According to MACE-MPA-0 (machine-learned potential), Cd2Bi (P6_3/mmc, No. 194) has a total-energy difference E − E_P6/mmm of 1.74 meV/atom.
At the EAM (force field) level, Nb (Fm-3m) shows a total-energy difference E − E_P6/mmm of 19.73 meV/atom.